Computed values

diamond cubic elemental silicon in Fd-3m, no. 227, interstitial Fe atom paired with Au on a lattice site, charge +1, spin 1, about Cs symmetry, nucleus: Si with 4 Si at 2.34 to 2.36 Å, 5.93 Å from the atom with the most spin by HSE06 (remark: may be spin-contaminated; the isotropic part lacks core polarization) => isotropic ²⁹Si hyperfine coupling a 7.27 MHz, axial ²⁹Si hyperfine coupling b (A∥ = a + 2b) 2.10 MHz
α-cristobalite SiO2(101) with 4.9 single Si-OH groups per nm², reaction O-H* + O-SiCl3* → (O)2SiCl2* + HCl (later ligand exchange; following O-H* + SiCl4 → O-SiCl3* + HCl; the grafted Si is bonded to one O of the surface), 1.63 nm² cell by HSE06-D3(BJ)//r²SCAN+rVV10 (remark: not checked against measurements) => reaction energy (to the separated products) 0.33 eV, reaction energy (to the adsorbed products, before desorption) -0.02 eV, desorption energy of the gaseous product 0.34 eV
a-InGaZnO (In:Ga:Zn = 4:1:1), Ga atom (bonded to 4 O at 1.83 to 1.86 Å), defect-free, quenched sample 7 by LAK on r²SCAN geometries (remark: such values missed their lab check; a learned potential made the glass) => quadrupole coupling C_Q of ⁷¹Ga 6.8 MHz
AlSb (space group F-43m) doped with Cd to 1.1×10²¹ cm⁻³ (6.25% substitution of Al), periodic array of neutral dopants, at the undoped r2SCAN+rVV10 lattice, no spin-orbit coupling by LAK on r²SCAN geometries (remark: not checked against measurements) => band velocity relative to the undoped band's (corrected for the array's band folding, at the Fermi surface) 0.98, spectral weight kept by the unfolded band (at the Fermi surface) 71 %, share of the band on Cd (at the Fermi surface) 5.2 %, share of the band on the replaced atom before doping (at the Fermi surface) 1.0 %
amorphous InGaZnO4 with a surface OH density of 6.9 nm⁻², reaction OH* + AcOH → OAc* + H2O (surface group's replacement), 1.16 nm² cell by r²SCAN+rVV10 (remark: one patch of a glass that a learned potential made) => highest occupied level of the slab (before the step, relative to vacuum) -5.86 eV, lowest unoccupied level of the slab (before the step, relative to vacuum) -3.99 eV, change in the cell's outward dipole (at the transition state, from the surface before the step) 0.28 e Å
ScF3(100) at its fivefold site, reaction Sc* + 3 F* + 3 CH3SH(g) → Sc vacancy + Sc(SCH3)3(g) + 3 HF(g) at a top Sc atom (originally bonded to 5 F), 1.62 nm² cell by rev-vdW-DF2//r²SCAN+rVV10 (remark: r2SCAN+rVV10 missed its lab check on which materials etch; includes a rearrangement of the surface; the vacancy's form may be peculiar to r2SCAN+rVV10) => overall reaction energy per atom removed 7.89 eV
cubic boron monoarsenide in F-43m, no. 216, S at the As position, neutral, 1 unpaired electron by r²SCAN + T-matrix and Boltzmann transport (remark: this method missed its lab check; leaves out scattering by the defect's spin or reorientation) => lattice thermal conductivity at 300 K (1e17 defects/cm³) 1430 W/(m K), lattice thermal conductivity at 300 K (1e18 defects/cm³) 1270 W/(m K), lattice thermal conductivity at 300 K (1e19 defects/cm³) 636 W/(m K), lattice thermal conductivity at 300 K (1e20 defects/cm³) 170 W/(m K), lattice thermal conductivity at 300 K (1e21 defects/cm³) 56.3 W/(m K)
aluminium oxide in R-3c, no. 167, decohesion between adjacent (10-14) planes, corundum-type structure, a cut that shares one atomic plane's atoms between the two sides, with O outermost on both sides by r²SCAN (remark: this cut was chosen for its relaxed work, and a flat one may break fewer bonds) => rigid separation energy (at a rigid opening of 1.05 Å) 3.934 J/m², rigid separation energy (at a rigid opening of 1.4 Å) 4.919 J/m², rigid separation energy (at a rigid opening of 1.9 Å) 5.827 J/m², rigid separation energy (at a rigid opening of 2.6 Å) 6.466 J/m², rigid separation energy (at a rigid opening of 3.6 Å) 6.772 J/m², rigid separation energy (rigidly separated, far apart) 6.863 J/m²
activated complex in the gas-phase protolytic reaction between Nb(CH3O)2Cl3 and CH3OH that yields Nb(CH3O)3Cl2 and HCl, singlet path by ωB97X-D3(BJ) => H-Cl distance (forming bond) 1.39 Å, H-Cl Mayer bond order (forming bond) 0.73
1T-hafnium disulphide in P-3m1, no. 164, Ag at the Hf position by DD-RSH-CAM => distance from the Ag atom to its nearest neighbour, S (charge +1) 2.47 Å, displacement of the Ag atom from the lattice site (charge +1) 0.01 Å, distance from the Ag atom to its nearest neighbour, S (charge 0) 2.46 Å, displacement of the Ag atom from the lattice site (charge 0) 0.00 Å, distance from the Ag atom to its nearest neighbour, S (charge -1) 2.43 Å, displacement of the Ag atom from the lattice site (charge -1) 0.00 Å
interstitially incorporated Ir in amorphous SrTiO3, charge +1, mean over cells' lowest sites by r²SCAN (remark: a learned potential made the glass) => Bader charge of Ir 0.50 e, net spin moment 0.0 μB
Ge on Si's site with added H near the interface of nitrided SiO2 on the polar faces of 4H-SiC, 3.2 Å into the 4H-SiC from interface 1, the Si face, (0001), of 4H-SiC against nitrided SiO2 by HISS (remark: one site in one model; a metastable level in HSE06; the same calculation in HSE06 missed its lab check) => transition level above valence band of 4H-SiC (+1/0) 2.59 eV, transition level above valence band of 4H-SiC (0/-1) 2.26 eV
zinc blende indium(III) phosphide in F-43m, no. 216, Si at the In position paired with O at the P position, charge +2, atom: P with 1 Si at 2.30 Å and 3 In at 2.60 to 2.61 Å, 2.3 Å from the defect by PBEsol ΔSCF on r²SCAN geometries (remark: such values missed their lab check, which had only other elements; one k-point can split like atoms by about 0.3 eV) => core-level P 2p binding-energy shift (relative to the perfect crystal) 0.67 eV
clean RuAl(110) surface, ordered monolayer of the phosphonic acid C6H2F5O3P (R-PO(OH)2 → RPO3H* + ½ H2, R = pentafluorophenyl), 3.19 molecules per nm², 2 per cell by rev-vdW-DF2 (remark: this kind of calculation missed its lab check; r2SCAN+rVV10's magnetism here may be an artefact) => monolayer thickness (from the uncoated surface's top atom to the molecules', not counting H) 7.7 Å
an O vacancy with added F near the interface of Al2O3 on GaN(0001), 2.7 Å into the amorphous Al2O3 from interface 1, the Ga face, (0001), of GaN against Al2O3 by r²SCAN (remark: one site in one model; includes a wider rearrangement of the stack; a lower structure may be missing; not checked against measurements) => passivation reaction energy (negative if exothermic) exchanging atoms with F2 molecules (Fermi level at mid-gap of GaN) -3.52 eV, passivation reaction energy (negative if exothermic) from HF, releasing 1/2 H2 (Fermi level at mid-gap of GaN) -0.71 eV
TS2 for cleavage of the Hf–O bond of the HfO2 model cluster Hf(OH)3-OHf(OH)3 by H3PO4 in water, 4 further explicit waters, etchant at 1 mol/L, a path on which the metal first binds the new group; at this point: H transfer by ωB97M-V/SMD//B3LYP-D4 => Hf-O Wiberg bond order (bond to the leaving group) 0.28, intrinsic atomic orbital charge on the central Hf 1.73 e, intrinsic atomic orbital charge on the leaving O -0.75 e
α-quartz GeO2 in P3121, Cr migration by the interstitial mechanism, path: the lowest for long-range travel along one line, charge +3 by r²SCAN (remark: a rival form or path lies close; the supercell may bias an open shell's anisotropy; not checked against measurements) => slope of the migration barrier with tensile biaxial strain in the (001) plane -8 meV/%, slope of the migration barrier with tensile strain under uniaxial stress along [100] (minimum over orientations) -18 meV/%, slope of the migration barrier with tensile strain under uniaxial stress along [100] (maximum over orientations) 16 meV/%
a Ga vacancy near the interface of SiO2 on the polar faces of Al0.25Ga0.75N, 3.9 Å into the Al0.25Ga0.75N from interface 2, the N face, (000-1), of Al0.25Ga0.75N against SiO2, at a site bonded to 4 N by HSE06 (remark: one site in one model; a metastable level; a broken-symmetry spin state; this method missed its lab check) => transition level above valence band of Al0.25Ga0.75N (+1/0) 0.92 eV, transition level below conduction band of Al0.25Ga0.75N (+1/0) 2.80 eV, transition level above valence band of amorphous SiO2 (+1/0) 1.85 eV, transition level below conduction band of amorphous SiO2 (+1/0) 5.63 eV
bare C54-TiSi2(001), C atom (in C2H6ClSi; bonded to 3 H and Si; one of 2 alike) of reacted SiMe2Cl2 (split into C2H6ClSi (on Si and Ti) and Cl (on Ti)), coverage 0.64 per nm² by PBEsol ΔSCF on r²SCAN+rVV10 geometries (remark: its lab check passed, but had no case like this; the thin slab distorts; the surface is metastable, as it has a lower form; other products may be lower) => core-level C 1s binding energy (from the Fermi level, calibrated to one measured line) 284.63 eV
amorphous In-Ga oxide (In:Ga = 1:5), O atom (bonded to 3 Ga; 3.68 Å from the defect) at an O vacancy holding one H (charge +1; as H on metal; the missing O was bonded to 3 Ga; nearest metals Ga at 1.7 Å, Ga at 2.1 Å, Ga at 2.2 Å, Ga at 3.4 Å and Ga at 3.6 Å) by r²SCAN (remark: not checked against measurements; a learned potential made the glass; the structure isn't a minimum in HSE06; without the cell's charged background, about 0.2 eV higher per unit of positive charge; with the core hole its sign may differ) => initial-state O 1s binding-energy shift (relative to its element's mean in the defect-free film) -0.50 eV, initial-state O 1s binding-energy shift (relative to the same atom without the defect) -0.01 eV
Ge(111), with one H on each top Ge atom, ordered monolayer of the alkene C20H40 (Ge-H* + R-CH=CH2 → Ge-CH2CH2R*, R = octadecyl), 4.81 molecules per nm², 2 per cell by optB88-vdW on rev-vdW-DF2 geometries (remark: not checked against measurements) => reaction energy per molecule (from the uncoated surface and the gas, negative if favourable) -3.51 eV
A-type lanthanum(III) oxide, O-site vacancy paired with Y at the La position, charge -1, spin 1/2, on the O site with 6 La at a mean 2.73 Å, about C1 symmetry, nucleus: O with 1 Y at 2.29 Å and 3 La at 2.31 to 2.35 Å, 4.56 Å from the atom with the most spin by r²SCAN on HSE06 geometries (remark: this charge is never the stable one; the defect's images may have set the spin's place; in a test radical the isotropic part was over 25% off the all-electron value) => isotropic ¹⁷O hyperfine coupling a -4.18 MHz, axial ¹⁷O hyperfine coupling b (A∥ = a + 2b) -3.58 MHz
amorphous HfO2 with 6.7 OH per nm², recoil ejection of Hf(OH) from the surface, kick along the outward normal to the group Hf(OH) as a whole, which has 6 Hf-O bonds to the surface and whose Hf lies 2.22 Å below the highest atom, 1.19 nm² cell at 0 K by HSE06 on r²SCAN geometries (remark: not checked against measurements; a learned potential made the glass) => frozen-atom removal energy (to take neutral Hf(OH) far away with every atom frozen) 20.24 eV
bare anatase TiO2(101), ligand transfer O* + MoF6 → O-MoF5* + F*, which hands F to a top Ti atom (originally bonded to 5 O), 1.55 nm² cell by r²SCAN+rVV10 (remark: not checked against measurements) => adsorption energy before reaction (negative if bound) -0.60 eV, reaction energy (from the separated reactants to the product) -2.13 eV